N12 run on Ti4Fe2IrRh (space group P4/mmm) (remark: doubtful: it includes the strain energy of another functional's geometry) finished: energy of formation = -0.60 eV/atom